When a vacancy–Li defect pair (VN–LiGa) in wurtzite GaN (charge 0, spin 1/2, about Cs symmetry, nucleus: Ga with 4 N at 1.93 to 1.99 Å, 5.27 Å from the atom with the most spin, mean of 2 alike) is calculated with r2SCAN on HSE06 geometries (remark: this charge is never the stable one), the ⁶⁹Ga quadrupolar coupling constant CQ is 14.8 MHz and the net unpaired spin inside the atomic Voronoi polyhedron is 0.005 electrons. We ran DD-PBE0 on HSE06 geometries on a Zn–N defect pair (ZnGa–NO) in beta-Ga2O3 (charge +2, spin 1, on the Ga site with 4 O at a mean 1.84 Å and the O site with 3 Ga at a mean 1.91 Å, about C1 symmetry, nucleus: Ga with 5 O at 1.89 to 2.04 Å, 2.44 Å from the atom with the most spin) (remark: the ground state is unsure) and found that its ⁶⁹Ga quadrupolar coupling constant CQ is 24.3 MHz and its net unpaired spin inside the atomic Voronoi polyhedron is 0.018 electrons.